{"formula": "amorphous indium-zinc oxide (2:1 In:Zn)", "case": "In atom (bonded to 6 O at 2.14 to 2.28 Å) (the lower in coupling of 2 such), defect-free, melt-quenched sample 6", "xc": "r²SCAN with semicore states", "remark": "such values missed their lab check, which had only other elements; a learned potential made the glass", "quadrupole coupling C_Q of ¹¹⁵In [MHz]": -135}
{"formula": "amorphous indium-zinc oxide (5:1 In:Zn)", "case": "In atom (bonded to 6 O; 2.69 Å from the defect) at interstitial H (charge +1; as a hydroxyl; nearest metals In at 2.7 Å, Zn at 2.7 Å, In at 2.8 Å, In at 2.9 Å and In at 3.2 Å)", "xc": "LAK on r²SCAN geometries", "remark": "such values missed their lab check, which had only other elements; a learned potential made the glass; includes a lasting rearrangement of the glass", "quadrupole coupling C_Q of ¹¹⁵In [MHz]": -176}
{"formula": "amorphous indium-zinc oxide (1:1 In:Zn)", "case": "In atom (bonded to 6 O; 3.75 Å from the defect) at an O vacancy holding two H (charge 0; as two H on metals; the missing O was bonded to 2 In and 2 Zn; nearest metals Zn at 2.0 Å, In at 2.1 Å, Zn at 2.5 Å, In at 2.7 Å and In at 3.4 Å)", "xc": "LAK on r²SCAN geometries", "remark": "such values missed their lab check, which had only other elements; a learned potential made the glass; the structure isn't a minimum in HSE06", "quadrupole coupling C_Q of ¹¹⁵In [MHz]": 144}
{"formula": "amorphous 3:1:2 indium-gallium-zinc oxide", "case": "In atom (bonded to 5 O; 3.92 Å from the defect) at an O vacancy holding two H (charge +2; as one H on metal and a hydroxyl; the missing O was bonded to 4 In; nearest metals In at 2.1 Å, In at 2.3 Å, In at 2.3 Å, In at 2.6 Å and Ga at 3.5 Å)", "xc": "HSE06 on r²SCAN geometries", "remark": "such values missed their lab check, which had only other elements; a learned potential made the glass", "quadrupole coupling C_Q of ¹¹⁵In [MHz]": -201}